DFT results

At the r²SCAN level, the (11-20) surface plane of hexagonal zinc telluride [P6_3mc] shows a specific surface energy of 0.27 J/m2. In the lab, ZnTe (F-43m) shows a surface energy of 0.56 J/m² ((110) face, fracture energy, fracture experiments).